DFT results

rock-salt SnTe (Fm-3m), Rh substituting for Sn, 1 in 16 | GGA-PBEsol (remark: doubtful) | cell spin magnetic moment: 1.003 μ_B
O3Pb2 (Pnma, orthorhombic), (001)-oriented surface, 8.8 Å thick film | GGA-PBEsol | ionization potential: 5.15 eV
Pb6S2SeTe3 (C2/m, monoclinic) | PET-MAD-S 1.6 (machine-learned potential) | Hill-averaged shear modulus G_H: 22.21 GPa | modulus of elasticity (Hill average): 57.28 GPa | Poisson's ratio (Voigt–Reuss–Hill average): 0.289 | longitudinal sound speed in the polycrystalline material: 3.095 km/s | polycrystalline shear wave velocity: 1.685 km/s | Debye temperature from elastic constants: 177.6 K
AgCdGaTe3 (Cm, monoclinic) | r²SCAN | calculated min. direct gap: 0.284 eV
K2MgS4Sn (I-42m, tetragonal) | GAM | hole effective mass (harmonic mean over directions): 1.173 m_e | Hill-averaged shear modulus G_H: 13.40 GPa | modulus of elasticity (Hill average): 33.81 GPa | elastic constant C11: 40.21 GPa | elastic constant C12: 12.66 GPa | elastic constant C13: 7.03 GPa
chalcopyrite GeSb2Zn | vdW-DF3-opt2 | calculated band gap E_g: 0.00 eV
GaW3 (Pm-3n, cubic), Ga-site Zn (Zn_Ga), 1/8 substitution | r²SCAN | ΔE_sub: 0.51 eV
N2SeTh2 (P-3m1, trigonal), (11-20)-oriented surface, 8.0 Å thick film | HISS | calculated min. direct gap: 2.793 eV
epsilon-Ti2N (P42/mnm), (101) surface, 7.7 Å film | GGA-PBEsol | WF: 3.04 eV
ordered Hg0.5Zn0.5Se (Pmn21, orthorhombic) | PET-MAD-S 1.6 (machine-learned potential) | bulk elastic modulus: 52 GPa
S4Ta (C2/c, monoclinic), S-site Sb (Sb_S) (site 4 of 4), 3.12% Sb doping | rVV10 | mean density of states in a window of roughly ±0.4 eV centred on E_F: 0.147 states/eV per atom
Mo2NbS10Ta2 (Cm, monoclinic) | rVV10 | E_form: -1.08 eV per atom
BaCu2Ni (R3m, rhombohedral), (11-20)-oriented surface, 10.4 Å thick film | GGA-PBEsol | calculated band gap E_g: 0.00 eV
Ca2Ga4InZn3 (C222, orthorhombic), Ca-site Na (Na_Ca), 1/6 substitution | r²SCAN | ΔE_sub: 1.46 eV
ordered CdS0.6Se0.4 (Imm2, orthorhombic), neutral Se vacancy (V_Se), 30 atoms/cell | RS-DDH | calculated maximum bandgap in the neighbourhood of the Fermi energy: 2.221 eV | calculated gap between the highest occupied and lowest unoccupied levels: 2.221 eV
Ga3Ge2O14Sr3Ta (P321, trigonal), Ga-site Pb (Pb_Ga), 1/6 substitution | rMS-RPBEl (remark: doubtful: it includes the strain energy of another functional's geometry) | ΔE_sub: 3.64 eV